Calculated properties

According to DFT-PBEsol, a sheet of NbWTe2Se2 (remark: doubtful) has a D(E) averaged from about 0.4 eV below to about 0.4 eV above EF of 0.537 states/eV per atom.
At the DFT-r2SCAN level, shandite-type Co3In2S2 (remark: doubtful) shows a D(E) averaged from about 0.4 eV below to about 0.4 eV above EF of 0.616 states/eV per atom.